compound & space group & case & method & magnetization M [μB/atom] \\
\hline
cubic Cs2RuCl6(1 1 0) surface & Fm-3m & t_film = 3.6 Å & AM05 & 0.22 \\
RuCoCu2 & P4/mmm & (110) surface, 7.1 Å film & r²SCAN & 0.97 \\
rhombohedral Ti3VTe8 & R-3m & - & r²SCAN & 0.14 \\
VPdTe4 & Cm & sheet, 2 layers & r²SCAN+D3(BJ) & 0.18 \\